{"compound": "cubic indium oxide", "system": "indium-site vanadium, charge +1, spin 1/2, on the In site with 6 O at a mean 2.19 Å, about C2 symmetry, nucleus: In with 6 O at 2.15 to 2.35 Å, 3.37 Å from the atom with the most spin, mean of 2 alike", "method": "r2SCAN on HSE06 geometries", "remark": "the isotropic part lacks core polarization", "isotropic part of the ¹¹⁵In hyperfine interaction [MHz]": 60.2, "axial component of the ¹¹⁵In hyperfine tensor, (A∥ − a_iso)/2 [MHz]": 0.80}
{"compound": "InP (indium phosphide)", "system": "silicon-vacancy pair (Si(In)–Va(P)), charge +1, spin 1/2, about Cs symmetry, nucleus: In with 4 P at 2.54 to 2.60 Å, 4.02 Å from the atom with the most spin", "method": "r2SCAN on HSE06 geometries", "remark": "the isotropic part lacks core polarization; in a test radical the isotropic part was over 25% off the all-electron value", "isotropic part of the ¹¹⁵In hyperfine interaction [MHz]": 160, "axial component of the ¹¹⁵In hyperfine tensor, (A∥ − a_iso)/2 [MHz]": 13.9}
{"compound": "InGaZnO4 (IGZO)", "space_group": "P2/m, no. 10", "system": "lithium-tungsten pair (Li(Zn)–W(In)), Ga and Zn ordered in rows, charge +1, spin 1/2, on the In site with 6 O at a mean 2.19 Å, about C1 symmetry, nucleus: In with 6 O at 2.14 to 2.26 Å, 3.34 Å from the atom with the most spin", "method": "HSE06", "remark": "sensitive to the k-mesh; the isotropic part lacks core polarization", "isotropic part of the ¹¹⁵In hyperfine interaction [MHz]": 381, "axial component of the ¹¹⁵In hyperfine tensor, (A∥ − a_iso)/2 [MHz]": 5.53}